{"compound": "Ge1 Se11 Ta6", "space_group": "P3, no. 143", "system": "well-separated dopants", "method": "r2SCAN+D3(BJ)", "density of states within about 0.4 eV of the Fermi level [states/eV per atom]": 0.623, "interaction energy of the pair (negative for attraction) [eV]": 0.055}
{"compound": "ordered LaGa₀.₅Al₃.₅", "space_group": "P4̄m2, no. 115", "system": "neutral La vacancy, 30-atom simulation cell", "method": "PBEsol", "density of states within about 0.4 eV of the Fermi level [states/eV per atom]": 0.435}
{"compound": "F6 Mn2 Sr1", "space_group": "C2/m, no. 12", "method": "PBEsol", "remark": "not the ground state", "largest spin moment on one atom [μB]": 4.273}
{"compound": "CoSi", "space_group": "P21/c", "system": "(010) surface, 8.7 Å film", "method": "r2SCAN", "surface energy [J/m2]": 2.18}
{"compound": "Hf1 Mg1 Pt2 Sr1", "space_group": "I4̄m2, no. 119", "system": "(100)-oriented surface, slab thickness = 4.3 Å", "method": "r2SCAN+SOC", "work function [eV]": 3.05}
{"compound": "Ge1 Ir2 La1 Si1", "space_group": "I4mm, no. 107", "system": "neutral Ge vacancy, 25-atom simulation cell", "method": "HSE06", "density of states within about 0.4 eV of the Fermi level [states/eV per atom]": 0.333}
{"compound": "YRh2PdGa4", "space_group": "R-3m", "method": "PET-MAD-S 1.6 (machine-learned potential)", "formation energy [eV/atom]": -0.72}
{"compound": "BaSrZnBi2", "space_group": "Cmc21", "method": "PBEsol", "volume [Å³/atom]": 34.3}
{"compound": "Hg2 In3 Li3 Se8", "space_group": "P4̄, no. 81", "method": "TPSS", "calculated band gap [eV]": 1.09}
{"compound": "SrCaAs2P4", "space_group": "P1", "method": "PBEsol", "bulk modulus [GPa]": 51}
{"compound": "BeGePAs", "space_group": "Cc", "system": "neutral Ge-on-As antisite, 40-atom cell, from the pure elements", "method": "PBEsol", "formation energy [eV]": 1.17}
{"compound": "Ag5SnSe6", "space_group": "C2/m", "method": "PET-OMat-S (machine-learned potential)", "remark": "without LO-TO splitting", "highest zone-center phonon frequency [cm-1]": 182}
{"compound": "C1 In4 S2 Si1", "space_group": "I4̄2m, no. 121", "method": "LDA", "hole mass (harmonic mean over directions) [m_e]": 0.663, "shear modulus (Hill average) [GPa]": 30.94, "Young's modulus (Hill average) [GPa]": 81.02, "highest zone-centre vibration of the computed cell [cm⁻¹]": 584.9, "energy of mixing from In2CS and In2SiS in the P-4m2 structure [meV/atom]": -2.741, "Poisson's ratio (Hill average)": 0.309}
{"compound": "WMo2VSe8", "space_group": "Pmm2", "system": "neutral Mo interstitial, 24-atom cell", "method": "rVV10", "remark": "doubtful: the cells may differ in a second way, such as a distortion that only some of them made, so their differences needn't come from the stated change", "density of states within about 0.4 eV of the Fermi level [states/eV per atom]": 0.298}
{"compound": "TiSiO4", "space_group": "P63mc", "system": "neutral O vacancy (site 1 of 2), 36-atom cell", "method": "HSE06", "calculated widest gap near the Fermi level [eV]": 3.972, "calculated gap between filled and empty levels [eV]": 3.972}
{"compound": "Au2 Ti1", "space_group": "I4/mmm, no. 139", "method": "PBEsol+DMFT", "largest lasting moment of a d shell in the paramagnet [μB]": 0.419, "largest instantaneous moment of a d shell [μB]": 1.688}
{"compound": "6H-Ba₃SrTa₂O₉", "system": "neutral Ba vacancy (6-fold site), 30-atom simulation cell", "method": "PBEsol", "calculated widest gap near the Fermi level [eV]": 3.954, "calculated gap between filled and empty levels [eV]": 0.000}
{"compound": "Cd1 Rh1 Y1 Zn3", "space_group": "R3m, no. 160", "method": "PBEsol", "remark": "doubtful: the gap is so narrow that the bands may be inverted", "hole mass (harmonic mean over directions) [m_e]": 0.131}
{"compound": "ordered Ta₀.₅Nb₀.₅W", "space_group": "F4̄3m, no. 216", "system": "Zr replacing Ta, 25% Zr doping", "method": "r2SCAN", "density of states within about 0.4 eV of the Fermi level [states/eV per atom]": 0.793}
{"compound": "Hf1 Nb1 Zr3", "system": "thin film exposing the (010) face, ~14 Å thick, indexed on the ordered crystal's axes, outermost Zr replaced by Sc", "method": "HSE06", "density of states within about 0.2 eV of the Fermi level [states/eV per atom]": 1.021}
{"compound": "Fe4 Ru1 Zr5", "space_group": "P4/mmm, no. 123", "system": "(101)-oriented surface, slab thickness = 12.4 Å", "method": "PET-OMat-S (machine-learned potential)", "surface energy [J/m2]": 2.22}
{"compound": "Ni8 Si2 Zn1", "space_group": "Immm, no. 71", "method": "PBEsol", "elastic Debye temperature [K]": 468.4}
{"compound": "Au1 Cu1 O2", "space_group": "P6₃/mmc, no. 194", "system": "(101̄0)-oriented surface, slab thickness = 7.7 Å", "method": "r2SCAN+D4", "net magnetic moment [μB/atom]": 0.00}
{"compound": "Fe2 Mn1 Ni5 Pd4", "space_group": "P4mm, no. 99", "system": "neutral Ni vacancy (next to 4 Fe and 8 Pd), 48-atom simulation cell", "method": "PBEsol", "density of states within about 0.4 eV of the Fermi level [states/eV per atom]": 0.853, "spin polarisation near the Fermi level [%]": -34.26, "net spin moment of the cell [μB]": 55.5, "largest spin moment on one atom [μB]": 3.512}
{"compound": "Al1 O6 Si2", "space_group": "C222, no. 21", "system": "Ga replacing Al, 1 in every 4 substituted", "method": "LDA", "remark": "doubtful: it includes the strain energy of another functional's geometry", "substitution energy [eV]": 3.50}
{"compound": "C2 Ni1 O4", "space_group": "P2₁/c, no. 14", "system": "Pt replacing Ni, 1 in every 4 substituted", "method": "r2SCAN+rVV10", "remark": "not the ground state", "net spin moment of the cell [μB]": 6, "largest spin moment on one atom [μB]": 1.702}
{"compound": "Hf1 Nb1 O8 Ti2", "space_group": "Cmmm, no. 65", "method": "HISS", "net magnetic moment [μB/atom]": 0.08}
{"compound": "Cr1 Se4 Sn1 Zn1", "space_group": "Imma, no. 74", "method": "r2SCAN", "density of states within about 0.4 eV of the Fermi level [states/eV per atom]": 0.334, "spin polarisation near the Fermi level [%]": 29.85, "largest spin moment on one atom [μB]": 3.186}
{"compound": "Hf3 N1", "space_group": "P6₃22, no. 182", "method": "revTPSS", "remark": "doubtful: the average over energy may be far from the value at the Fermi level itself, and can even change the other way", "density of states within about 0.4 eV of the Fermi level [states/eV per atom]": 0.527}
{"compound": "ordered Cd₀.₈₇₅Zn₀.₁₂₅S", "space_group": "Imm2, no. 44", "system": "neutral S vacancy (next to 5 Cd and 1 Zn), 32-atom simulation cell", "method": "r2SCAN", "mean outward shift of the defect site's first shell of neighbours [Å]": -0.109, "largest shift of a host atom [Å]": 1.104}
{"compound": "Al4 O11 Y4", "space_group": "Pm, no. 6", "system": "neutral native Al interstitial, 38-atom simulation cell", "method": "LDA", "net spin moment of the cell [μB]": 1, "largest spin moment on one atom [μB]": 0.274}
{"compound": "Ag1 Al5", "space_group": "P3̄m1, no. 164", "system": "(101̄0)-oriented surface, slab thickness = 12.4 Å", "method": "LDA", "remark": "doubtful", "work function [eV]": 4.46}